First-principles data

Ba₂LaInO₅ (#36) by DFT-r2SCAN (remark: without LO-TO splitting) => ω_max(Γ) 541 cm-1
layered perovskite dipotassium nickel tetrafluoride by r²SCAN+U (remark: without LO-TO splitting) => ω_max(Γ) 456 cm-1